crystal & case & method & remark & result \\
\hline
wurtzite Al$_{0.75}$Sc$_{0.25}$N alloyed with Y at 16.7% of the cation sites & (0001) epitaxial film, biaxial strain of 0%, alloy modelled by one Al$_{28}$Sc$_{12}$Y$_{8}$N$_{48}$ SQS, spatially uniform P reversal passing through hexagonal BN-like layers & GGA-PBEsol & not checked against measurements & ferroelectric switching barrier 191.7 meV per formula unit; energy of the switched state relative to the initial state, with the dopant sites unchanged -1.5 meV per formula unit \\
wurtzite ZnO alloyed with Cd at 50% of the cation sites & 0 GPa, one Zn$_{24}$Cd$_{24}$O$_{48}$ quasirandom supercell, lowest of the unconstrained ferroelectric switching paths found, 48 formula units & GGA-PBEsol & not checked against measurements & ferroelectric switching barrier 46.1 meV per formula unit \\
Sc-doped wurtzite GaN with Sc on 50% of cation sites, filling adjacent (0001) planes one after another & stress-free Ga$_{24}$Sc$_{24}$N$_{48}$ supercell, lowest-barrier unconstrained polarization reversal pathway found in 48 f.u. & HSE06 on r2SCAN+rVV10 geometries & not checked against measurements & ferroelectric switching barrier 69.4 meV per formula unit \\
lanthanum-doped ZrO$_{2}$ in the polar Pca2_1 phase, La on 6.25% of cation sites with compensating V_O on 1.56% of O sites & zero stress, single Zr$_{30}$La$_{2}$O$_{63}$ SQS, homogeneous polarization switching via the tetragonal phase & r²SCAN & not checked against measurements & ferroelectric switching barrier 47.7 meV per formula unit; energy of the switched state relative to the initial state, with the dopant sites unchanged 38.7 meV per formula unit; switched charge density along c divided by two (P$_{s}$) 43.7 μC/cm2 \\
O-deficient orthorhombic Pca2_1 HfO$_{2}$ with uncompensated vacancies on 1.56% of the O sites & (111) film at +2% biaxial strain, Hf32O63 cell, uniform polarization reversal through the tetragonal structure & r2SCAN+rVV10 & not checked against measurements & ferroelectric switching barrier 66.4 meV per formula unit; energy of the switched state relative to the initial state, with the dopant sites unchanged 2.1 meV per formula unit; switched charge density along c divided by two (P$_{s}$) 49.3 μC/cm2; spontaneous polarization along the film normal 28.2 μC/cm2 \\
polar orthorhombic HfO$_{2}$ (space group 29) with a cation-site Ti fraction of 6.25% & (111) thin film, +1% epitaxial strain, one Hf$_{30}$Ti$_{2}$O$_{64}$ SQS supercell, lowest unconstrained path found for ferroelectric switching of 32 f.u. & LDA & not checked against measurements & ferroelectric switching barrier 91.2 meV per formula unit \\
gallium-doped Hf$_{0.5}$Zr$_{0.5}$O$_{2}$ in the polar Pca2_1 phase, Ga on 6.25% of cation sites with compensating V_O on 1.56% of O sites & (111) film with ε$_{xx}$ = ε$_{yy}$ = +2% in the film plane, one Hf$_{15}$Zr$_{15}$Ga$_{2}$O$_{63}$ SQS supercell, homogeneous reversal via space group Pbcm, O atoms traversing the cation planes & GGA-PBEsol & not checked against measurements & ferroelectric switching barrier 159.2 meV per formula unit; energy of the switched state relative to the initial state, with the dopant sites unchanged 11.5 meV per formula unit; switched charge density along c divided by two (P$_{s}$) 74.0 μC/cm2 \\
polar o-HfO$_{2}$ (Pca2_1) with a cation sublattice that is 6.25% W and 3.12% vacant, the vacancies compensating the W & 0 GPa, one Hf$_{29}$W$_{2}$O$_{64}$ quasirandom supercell, lowest of the unconstrained ferroelectric switching paths found, 32 formula units & HSE06 on r2SCAN+rVV10 geometries & not checked against measurements & ferroelectric switching barrier 42.0 meV per formula unit \\
strontium-doped ZrO$_{2}$ in the polar Pca2_1 phase, Sr on 3.12% of cation sites with compensating V_O on 1.56% of O sites & (111) film with ε$_{xx}$ = ε$_{yy}$ = +1% in the film plane, one Zr$_{31}$SrO$_{63}$ SQS supercell, homogeneous reversal via space group Pbcm, O atoms traversing the cation planes & LDA & not checked against measurements & ferroelectric switching barrier 137.3 meV per formula unit; energy of the switched state relative to the initial state, with the dopant sites unchanged 0.0 meV per formula unit; switched charge density along c divided by two (P$_{s}$) 66.0 μC/cm2 \\
wurtzite ZnO with Na on 4.17% of the cation sites and Sc on 4.17% of the cation sites & stress-free, one quasi-random Zn44Na2Sc2O48 cell, lowest unconstrained path found for polarization reversal in 48 formula units & LDA & not checked against measurements & ferroelectric switching barrier 61.9 meV per formula unit \\
wurtzite Al$_{0.75}$Sc$_{0.25}$N alloyed with Y at 8.33% of the cation sites & (0001) thin film, 0% epitaxial strain, one Al$_{32}$Sc$_{12}$Y$_{4}$N$_{48}$ SQS supercell, lowest unconstrained path found for ferroelectric switching of 48 f.u. & GGA-PBEsol & not checked against measurements & ferroelectric switching barrier 62.0 meV per formula unit \\
wurtzite Al$_{0.67}$Sc$_{0.33}$N alloyed with Gd at 2.08% of the cation sites & 0 GPa, one Al$_{31}$Sc$_{16}$GdN$_{48}$ quasirandom supercell, lowest of the unconstrained ferroelectric switching paths found, 48 formula units & r²SCAN & not checked against measurements & ferroelectric switching barrier 63.0 meV per formula unit \\
polar orthorhombic Hf$_{0.25}$Zr$_{0.75}$O$_{2}$ (space group 29) with a cation-site Ce fraction of 6.25% & zero stress, single Zr$_{23}$Hf$_{7}$Ce$_{2}$O$_{64}$ SQS, homogeneous polarization switching via Pbcm, O ions crossing the cation planes & GGA-PBEsol & not checked against measurements & ferroelectric switching barrier 141.3 meV per formula unit; energy of the switched state relative to the initial state, with the dopant sites unchanged -0.5 meV per formula unit; switched charge density along c divided by two (P$_{s}$) 68.3 μC/cm2 \\
polar orthorhombic (Pca2_1) ZrO$_{2}$, La on 6.25% of cation sites, Si on 3.12% of cation sites, compensating O vacancies on 1.56% of O sites & 0 GPa, one Zr$_{29}$La$_{2}$SiO$_{63}$ quasirandom supercell, lowest of the unconstrained ferroelectric switching paths found, 32 formula units & HSE06 on r2SCAN+rVV10 geometries & not checked against measurements; its saddle is one of uniform reversal & ferroelectric switching barrier 30.5 meV per formula unit \\
wurtzite AlN with In on 33.3% of the cation sites & (0001) film at -2% biaxial strain, one quasi-random Al32In16N48 cell, uniform polarization reversal through the layered hexagonal structure & LDA & not checked against measurements & ferroelectric switching barrier 651.1 meV per formula unit; energy of the switched state relative to the initial state, with the dopant sites unchanged -0.2 meV per formula unit; switched charge density along c divided by two (P$_{s}$) 137.4 μC/cm2 \\
polar Pca2₁ phase of HfO$_{2}$ with 12.5 cat.% Gd and 12.5 cat.% Ta & zero stress, single Hf$_{24}$Gd$_{4}$Ta$_{4}$O$_{64}$ SQS, homogeneous polarization switching via the tetragonal phase & LDA & not checked against measurements & ferroelectric switching barrier 49.9 meV per formula unit; energy of the switched state relative to the initial state, with the dopant sites unchanged -3.3 meV per formula unit; switched charge density along c divided by two (P$_{s}$) 55.8 μC/cm2 \\